Calculated properties

A (001)-oriented slab of Al2 O7 Si2 (about 9 Å thick (on the ordered crystal's own axes)) was studied in DFT (LDA), where its computed Eg (direct) equals 4.792 eV.